| Crystal | Symmetry | System | Method | Result |
|---|---|---|---|---|
| MgZr2TiC | P4/mmm | - | r2SCAN | states at the Fermi level per eV per atom of its element (Zr 4d) 0.32; states at the Fermi level per eV per atom of its element (Ti 3d) 0.67; states at the Fermi level per eV per atom of its element (C 2p) 0.035 |
| CrNi2Pd6 | Fmmm | - | r2SCAN | log moment slope with log volume 0.97; hydrostatic bulk modulus 174 GPa |
| orthorhombic Bi2IrMg6 | Immm, orthorhombic | - | r²SCAN+rVV10 | interband ε2 (0.5 eV) 46; interband ε2 (0.75 eV) 20; interband ε2 (1 eV) 10; interband ε2 (1.25 eV) 12; interband ε2 (1.5 eV) 12; interband ε2 (2 eV) 6.4 |
| tetragonal Ba2MoO6Sr | I4/m, tetragonal | - | r2SCAN | electrons per atom (filled shells, Ba 5p) 5.9; band centre from the valence band top (filled shells, Ba 5p) -10.76 eV; electrons per atom (filled shells, Mo 4d) 3.3; band centre from the valence band top (filled shells, Mo 4d) -3.71 eV; electrons per atom (filled shells, O 2p) 5.1; band centre from the valence band top (filled shells, O 2p) -1.59 eV |
| orthorhombic CoCrP2 | Pmc21, orthorhombic | - | r2SCAN | log moment slope with log volume 2.51; hydrostatic bulk modulus 159 GPa |
| monoclinic AgBaNpO5 | C2/c, monoclinic | - | r²SCAN shifted to the HSE06 gap | theoretical onset above band gap 0.06 eV; onset of direct absorption at 10 per μm 3.03 eV; direct absorption at 589 nm 0.00 per μm; efficiency of an ideal solar cell 0.5 μm thick by direct absorption 10.7 % |
| Sc2MgPd4Ga | R-3m | - | r2SCAN | volume 16.4 Å³ per atom |
| tetragonal MnMoO6Sn | P42nm, tetragonal | - | r²SCAN+U | magnetisation 0.58 T |
| orthorhombic indium(III) telluride | Imm2, orthorhombic | - | r²SCAN+rVV10 | electrons per atom (filled shells, In 5s) 1.1; band centre from the valence band top (filled shells, In 5s) -6.44 eV; electrons per atom (filled shells, In 5p) 1.7; electrons per atom (filled shells, Te 5s) 1.7; band centre from the valence band top (filled shells, Te 5s) -11.22 eV; electrons per atom (filled shells, Te 5p) 4.3 |
| orthorhombic Ac2H8Pu | Immm, orthorhombic | - | r2SCAN | formation energy -0.63 eV per atom |
| CaPdAu2 | P4/mmm | - | r2SCAN | reflectance (450 nm) 44 %; reflectance (550 nm) 53 %; reflectance (633 nm) 66 %; reflectance (650 nm) 68 % |
| Th2SbN2 | I4/mmm | 121Sb Mössbauer spectrum | r2SCAN | isomer shift against InSb (Sb) -0.47 mm/s; quadrupole coupling (Sb) 15.89 mm/s; field gradient Vzz (Sb) -36.3 ×10²¹ V/m²; field gradient's asymmetry (Sb) 0.00 |